Simulation summary

HSE06 gives the (110) surface of Ta2W2VC5 (I4/mmm) (8.7 Å film) a density of states within about 0.2 eV of the Fermi level of 0.354 states/eV per atom.
HSE06 gives the (001) surface plane of orthorhombic LuSn$_{2}$ intermetallic (Cmcm) (4.3 Å film) a computed band gap of 0.00 eV.
PET-OMat-S (machine-learned potential) predicts that tetragonal Fe$_{5}$Co$_{3}$Pd$_{2}$ intermetallic (P4/mmm) has a bulk modulus of 168 GPa.
PBEsol predicts that the (100) surface plane of tetragonal NaH$_{3}$ZnO$_{3}$ (P4$_{2}$bc) (10.7 Å film) has an electron affinity of 2.84 eV.
r2SCAN gives monoclinic Ti$_{4}$Si$_{5}$Ge$_{3}$ (Cm) a formation energy of -0.48 eV/atom.
HSE06 gives monoclinic Cs$_{4}$BiSbO$_{5}$ (Cm) a density of 4.996 g/cm³, a mean distance to the nearest neighbour of 2.353 Å, a lattice constant a of 10.88 Å, a lattice constant b of 7.049 Å, a lattice constant c of 8.269 Å and a β of the conventional cell of 98.81 °.
PBEsol gives the (100) surface plane of famatinite-type InGa$_{3}$N$_{4}$ (11.6 Å film) an electron affinity of 4.12 eV.
DD-r2SCANH predicts that O substituting for F (site 1 of 3) in NiBiF5 (C2/c) (1 in 20) (remark: not the ground state; doubtful) has a computed widest gap near the Fermi level of 4.408 eV.